When a Zr atom (bonded to 5 O at 2.01 to 2.46 Å and 1 Pt at 2.67 Å; 2.5 Å into the amorphous ZrO2 from the electrode's outer plane) in a stack of amorphous ZrO2 between Pt(111) electrodes is calculated with r2SCAN ΔSCF (remark: atoms' shifts narrowly missed their lab check; one small model of the interface; the oxide's binding energies are probably too high), the Zr 3d binding energy relative to gas-phase ZrF4 (solid referenced to the Fermi level, gas to the vacuum level) is -9.87 eV.
We ran PBEsol ΔSCF on r2SCAN geometries on a Zr atom (bonded to 6 O at 2.05 to 2.15 Å; 3.5 Å from the defect's centre; 3.4 Å into the monoclinic ZrO2(010) from the electrode's outer plane) at La on Zr's site (2.8 Å into the monoclinic ZrO2(010) from the electrode's outer plane) in a stack of TiN(001)/m-ZrO2(010)/TiN(001) (+5.5 O/nm²) (remark: atoms' shifts narrowly missed their lab check; one small model of the interface; includes a wider rearrangement of the stack; a final state screened by an electron from the metal, up to 1 eV under the poorly screened one; the oxide's binding energies are probably too high) and found that its Zr 3d binding energy relative to gas-phase ZrF4 (solid referenced to the Fermi level, gas to the vacuum level) is -9.13 eV.
We ran LAK ΔSCF on r2SCAN geometries on a Zr atom (bonded to 7 O at 2.08 to 2.25 Å and 1 H at 2.38 Å; bonded to the added H; 2.7 Å into the orthorhombic Hf0.5Zr0.5O2 from the electrode's outer plane that the polarization points towards) at interstitial H (0.4 Å outside the electrode's outer plane that the polarization points towards) in a stack of orthorhombic Hf0.5Zr0.5O2 between W(001) electrodes with 6.0 more O per nm² (remark: atoms' shifts narrowly missed their lab check; one small model of the interface; the stack has a lower, rebuilt form; a final state screened by an electron from the metal, up to 1 eV under the poorly screened one; the oxide's binding energies are probably too high) and found that its Zr 3d binding energy relative to gas-phase ZrF4 (solid referenced to the Fermi level, gas to the vacuum level) is -9.19 eV.
When a Zr atom (bonded to 8 O at 2.01 to 2.54 Å; 2.7 Å into the orthorhombic Hf0.5Zr0.5O2 from the electrode's outer plane that the polarization points away from) in a stack of orthorhombic Hf0.5Zr0.5O2 between TiN(111) electrodes with 5.6 more O per nm² is calculated with PBEsol ΔSCF on r2SCAN geometries (remark: atoms' shifts narrowly missed their lab check; one small model of the interface; the oxide has a head-to-head domain wall; a final state screened by an electron from the metal, up to 1 eV under the poorly screened one; the oxide's binding energies are probably too high), the Zr 3d binding energy relative to gas-phase ZrF4 (solid referenced to the Fermi level, gas to the vacuum level) is -9.33 eV.